Computed values

## Rh4ScLa2As3 (P-4m2, tetragonal)
r²SCAN results
mean Bader charge on lanthanum atoms: 1.53 e
mean Bader charge on scandium atoms: 1.49 e
mean Bader charge on rhodium atoms: -0.72 e
mean Bader charge on arsenic atoms: -0.57 e